GaAlN2 (space group P3m1), +1.5% uniaxial strain along [0001], other dimensions held by PET-OMat-S (machine-learned potential) -> strain energy E_s 2.789 meV/atom, longitudinal stress in uniaxial tension (+) or compression (−) 5.343 GPa